Benchmark for Ni3Si (Pm-3m)

Density. Calculations give 8.15 g/cm³ with r²SCAN, 8.177 g/cm³ with PBEsol, 7.76 g/cm³ with BEEF-vdW, 7.87 g/cm³ with PBE and 8.22 g/cm³ with r2SCAN+rVV10. Experiment gives 7.91 g/cm³ (X-ray).

Young's modulus. Calculations give 318 GPa with r2SCAN+D3, 318.7 GPa with LDA, 290 GPa with vdW-DF-cx, 323 GPa with revPBE+D3, 305 GPa with MS2, 295 GPa with PBE0, 303 GPa with r²SCAN, 128 GPa with CHGNet 0.3.0 (machine-learned potential), 270.4 GPa with PBE, 284 GPa with HSE06, 198 GPa with vdW-DF2, 311 GPa with r2SCAN+rVV10, 303.9 GPa with PBEsol and 332 GPa with r2SCAN0. Measurements give 139.3 GPa.